Crystal	Space group	Case	Functional	Remark	Result
NbS2	R-3m	two-dimensional crystal, 1 monolayer	r2SCAN+rVV10	-	average DOS within approximately ±0.2 eV of the Fermi level 0.576 states/eV per atom
Pt2STe	R3m	two-dimensional crystal, 1 monolayer	GGA-PBE	-	average DOS within approximately ±0.2 eV of the Fermi level 0.545 states/eV per atom
TiSi	Cmmm	-	GGA-PBE	-	average DOS within approximately ±0.2 eV of the Fermi level 0.571 states/eV per atom; Fermi-surface average of v_F 4.143 10⁵ m/s
ZrTiN(010) surface	Cmmm	3.8-Å-thick slab	LDA	-	average DOS within approximately ±0.2 eV of the Fermi level 1.014 states/eV per atom
Cu2Sb-type MnAlGe	P4/nmm	(100) surface, 7.7 Å film	GGA-PBEsol	-	average DOS within approximately ±0.2 eV of the Fermi level 0.674 states/eV per atom; spin polarization P close to the Fermi level -14.65 %; largest local magnetic moment (spin contribution) 2.509 μ_B
LiAg2	P-3m1	(0001) surface, 6.9 Å film	r²SCAN	-	average DOS within approximately ±0.2 eV of the Fermi level 0.301 states/eV per atom
AuCu2Sn(001) surface	Cmcm	4.4-Å-thick slab	GGA-PBEsol	-	average DOS within approximately ±0.2 eV of the Fermi level 0.484 states/eV per atom
CGeSi4	Imm2	-	LDA	doubtful	average DOS within approximately ±0.2 eV of the Fermi level 0.078 states/eV per atom